Calculated properties

At the rev-vdW-DF2 level, SiClF2 adsorbate on IrSi(011) with Si termination, indexed with axes b < a < c (remark: this method missed its lab check; some starts fell apart, so it may be short-lived) shows a ΔE_form (ref. HF(g), SiH4(g), HCl(g), H2(g)) of -4.76 eV.

At the RPBE//rev-vdW-DF2 level, SiHCl on Co/Si-terminated CoSi(100) (remark: the same calculation in rev-vdW-DF2 missed its lab check) shows a formation energy relative to SiH4(g), HCl(g) and H2(g) of -1.05 eV.

According to r²SCAN, interstitial oxygen near the interface between amorphous Al2O3 and the underlying amorphous InGaZn4O7 (on the a-Al2O3 side, 5.4 Å from interface 2, bonds: 1 O at charge +2, 4 Al at charge -2, Fermi level at the valence band maximum of a-InGaZn4O7, chemical potential from O2 molecules) (remark: one site in one model; not checked against measurements) has a formation energy of the +1 charge state of 0.81 eV.

According to optB88-vdW//rev-vdW-DF2, CHC(C)OH adsorbed on Rh(211) (remark: the same calculation in rev-vdW-DF2 missed its lab check) has a formation energy relative to CH4(g), H2O(g) and H2(g) of 2.81 eV.

According to r²SCAN, the oxygen monovacancy in the near-interface region of HfO2/SiO2 on (001) Si0.75Ge0.25 under Si-matched in-plane strain (2.2 Å into the amorphous SiO2 from interface 1, the upper (001) face of Si0.75Ge0.25 against SiO2, at a site bonded to 2 Si, Fermi level at the VBM of Si0.75Ge0.25, against O2 molecules) (remark: one site in one model; not checked against measurements) has a formation energy of the 0 charge state of 5.62 eV.

According to RPBE//rev-vdW-DF2, AlH(CH3) adsorbed on Al-terminated θ-CuAl2(001) precovered with 21.9 Cu per nm² (1.46 nm² cell) (remark: the same calculation in rev-vdW-DF2 missed its lab check on clean surfaces; the surface itself rearranges; a bond is so stretched that an adsorbate may be little more than its pieces; the layer rearranges into a lower form than its reference; an adsorbed state may be short-lived; the layer has a lower arrangement that the search missed; the layer is metastable) has an energy of formation from Al(s) and CH4(g) of -0.51 eV and a change in adsorption energy relative to the clean surface (positive = weaker binding) of -0.74 eV.

At the RPBE//rev-vdW-DF2 level, Co(CO)3 adsorbed on Si-terminated CoSi2(111) precovered with 2.7 Co per nm² (1.12 nm² cell) (remark: the same calculation in rev-vdW-DF2 missed its lab check on clean surfaces) shows an E_f (vs. Co(s), CH4(g), H2O(g), H2(g)) of 4.20 eV.

According to HSE06, F_i in a-In-Ga-Zn-O (In:Ga:Zn = 2:3:1) (at a site where it rests at charge -1 as a fluoride ion, with F bonded to Zn at 2.10 Å, In at 2.18 Å, In at 2.55 Å, In at 2.63 Å, Fermi level at the conduction band minimum, against ½F2) (remark: a learned potential made the glass; not checked against measurements; one site in one model) has an energy required to form the defect in charge state -1 of -3.14 eV.

According to rev-vdW-DF2, the Ni(CH2CHCH2) adsorbate on Ni(111) (remark: this method missed its lab check) has an E_form (ref. Ni(s), CH4(g), H2(g)) of 3.07 eV.

According to DD-PBE0, a substitutional chlorine impurity (Cl_O) in an amorphous oxide of In and Zn in the atomic ratio 5:1 (EF at CBM, vs. ½Cl2 and ½O2, original O-site coordination: 1 Zn (1.93 Å) + 2 In (2.10, 2.14 Å)) (remark: a learned potential made the glass; not checked against measurements; one site in one model; includes a lasting rearrangement of the glass) has an energy required to form the defect in charge state -1 of 3.07 eV.

At the rev-vdW-DF2 level, SiN(CH3)2 adsorbed on Si-terminated ZrSi2(021) (axes c < a < b) (remark: this method missed its lab check) shows a ΔE_form (ref. CH4(g), NH3(g), SiH4(g), H2(g)) of 0.41 eV.

According to optB88-vdW//rev-vdW-DF2, SiFN(CH3)2 adsorbed on Si-terminated MnP-type RhSi(011) (axes b < a < c) (remark: the same calculation in rev-vdW-DF2 missed its lab check) has an E_form relative to CH4, NH3, SiH4, HF and H2 gases of -1.74 eV.

At the HISS level, a peroxide center from intrinsic hole trapping (q = +2) in InGaZnO4 quenched to the amorphous state at 3 K/ps (on atoms within a few Å of an O site at the top of the valence band, originally bonded to Ga at 1.84 Å, Ga at 1.90 Å, Zn at 1.97 Å, In at 2.22 Å, Fermi level at the conduction band minimum, against the perfect film) (remark: a learned potential made the glass; not checked against measurements, and a related check on crystals missed; one site in one model) shows an energy required to form the defect in charge state +2 of 4.48 eV.

According to optB88-vdW//rev-vdW-DF2, CH3CH2CH2CH2 bound to the silicon-terminated (10-11) face of hexagonal-phase MoSi2 (remark: the same calculation in rev-vdW-DF2 missed its lab check) has a reaction energy of formation from gaseous CH4 and gaseous H2 of 1.66 eV.

According to HSE06 (relaxed in HSE06), nitrogen substituting for oxygen in amorphous indium gallium zinc oxide (In:Ga:Zn = 3:1:1) (EF at CBM, vs. ½N2 and ½O2, original O-site coordination: 1 Ga (1.83 Å) + 2 In (2.07, 2.20 Å)) (remark: a learned potential made the glass; not checked against measurements, and a related check on crystals missed; one site in one model) has an energy required to form the defect in charge state +1 of 5.11 eV, an energy required to form the defect in charge state 0 of 4.48 eV and an energy required to form the defect in charge state -1 of 4.28 eV.

According to HSE06, missing O atom near the interface of amorphous SiO2 with amorphous InGaZnO4 (mixed Ga/In/Zn coordination (1/1/1), 6.4 Å inside a-InGaZnO4 from interface 1, EF at the top of the a-InGaZnO4 valence band, μ set by molecular O2) (remark: one site in one model; not checked against measurements) has a formation energy of the +1 charge state of 1.54 eV and a formation energy of the 0 charge state of 3.72 eV.